{"formula": "cubic Ag", "sg": "Fm3̄m, #225", "case": "substitutional Cu-In pair (both on Ag sites), 108-site supercell, pair separation 5.02 Å, lattice-site separation 5.03 Å, 2 common host neighbors", "xc": "r²SCAN", "shortest indium-silver distance [Å]": 2.92, "off-centre shift of indium relative to its lattice site [Å]": 0.01}